{"formula": "Bi7O20P4", "sg": "No. 2", "xc": "DFT-r2SCAN", "elastic constant (C11) [GPa]": 163, "elastic constant (C12) [GPa]": 28.6, "elastic constant (C13) [GPa]": 53.7, "elastic constant (C22) [GPa]": 131, "elastic constant (C23) [GPa]": 47.6, "elastic constant (C33) [GPa]": 108}
{"formula": "La2CoHfO6", "sg": "P21/c", "xc": "r²SCAN+U", "elastic constant (C44) [GPa]": 87.1, "elastic constant (C55) [GPa]": 70.7, "elastic constant (C66) [GPa]": 56.2, "elastic constant (C15) [GPa]": 0.5, "elastic constant (C25) [GPa]": -1.5, "elastic constant (C35) [GPa]": -3.3}
{"formula": "CsGdMnO3", "sg": "No. 63", "xc": "r²SCAN+U", "remark": "elastically unstable", "elastic constant (C11) [GPa]": 135, "elastic constant (C12) [GPa]": 18.0, "elastic constant (C13) [GPa]": 34.5, "elastic constant (C22) [GPa]": 41.1, "elastic constant (C23) [GPa]": 27.3, "elastic constant (C33) [GPa]": 145}
{"formula": "O2SrZn", "sg": "No. 33", "xc": "DFT-r2SCAN", "elastic constant (C44) [GPa]": 31.5, "elastic constant (C55) [GPa]": 20.7, "elastic constant (C66) [GPa]": 16.7}
{"formula": "O7V3", "sg": "No. 15", "xc": "r²SCAN+U", "elastic constant (C44) [GPa]": 54.9, "elastic constant (C55) [GPa]": 33.7, "elastic constant (C66) [GPa]": 47.1, "elastic constant (C15) [GPa]": -9.7, "elastic constant (C25) [GPa]": -20.8, "elastic constant (C35) [GPa]": -19.9}
{"formula": "RhSi2Y", "sg": "No. 63", "xc": "DFT-r2SCAN", "elastic constant (C44) [GPa]": 43.6, "elastic constant (C55) [GPa]": 32.8, "elastic constant (C66) [GPa]": 54.3}
{"formula": "Cu8Y3Zn", "sg": "No. 160", "xc": "DFT-r2SCAN", "elastic constant (C11) [GPa]": 148, "elastic constant (C12) [GPa]": 79.7, "elastic constant (C13) [GPa]": 72.5, "elastic constant (C33) [GPa]": 150, "elastic constant (C44) [GPa]": 29.6, "elastic constant (C14) [GPa]": -0.4}
{"formula": "V2WBr12", "sg": "C2/m", "xc": "r²SCAN+U+rVV10", "elastic constant (C44) [GPa]": 7.7, "elastic constant (C55) [GPa]": 7.8, "elastic constant (C66) [GPa]": 12.7, "elastic constant (C15) [GPa]": -1.1, "elastic constant (C25) [GPa]": 0.8, "elastic constant (C35) [GPa]": 0.3}
{"formula": "F8MnPd2", "sg": "No. 15", "xc": "r²SCAN+U", "elastic constant (C44) [GPa]": 6.1, "elastic constant (C55) [GPa]": 25.4, "elastic constant (C66) [GPa]": 11.5, "elastic constant (C15) [GPa]": 14.2, "elastic constant (C25) [GPa]": 2.5, "elastic constant (C35) [GPa]": -23.6}
{"formula": "CuNbO3F", "sg": "P-1", "xc": "DFT-r2SCAN", "elastic constant (C45) [GPa]": -14.8, "elastic constant (C46) [GPa]": 0.4, "elastic constant (C56) [GPa]": -1.3}
{"formula": "As3CoMn3Rh2", "sg": "No. 38", "xc": "DFT-r2SCAN", "elastic constant (C44) [GPa]": 51.6, "elastic constant (C55) [GPa]": 55.7, "elastic constant (C66) [GPa]": 44.8}
{"formula": "AmO2", "sg": "No. 225", "xc": "DFT-r2SCAN", "elastic constant (C11) [GPa]": 348, "elastic constant (C12) [GPa]": 114, "elastic constant (C44) [GPa]": 49.0}